Simulation summary

orthorhombic Hf0.5Zr0.5O2(100) on amorphous SiO2, Zr atom (bonded to 1 H at 2.02 Å and 6 O at 2.15 to 2.33 Å; bonded to the added H; 1.5 Å into the orthorhombic Hf0.5Zr0.5O2 from the interface) at an O vacancy with added H (charge 0; spin moment 1 μB; 0.7 Å into the orthorhombic Hf0.5Zr0.5O2 from the interface) in a stack by PBEsol ΔSCF on HSE06 geometries (remark: atoms' shifts narrowly missed their lab check; one small model of the interface; the alloy is an ordered stand-in) -> initial-state part of the Zr 3d shift (relative to the same atom without the defect) -0.19 eV, final-state (screening) part of the Zr 3d shift (relative to the same atom without the defect) -0.85 eV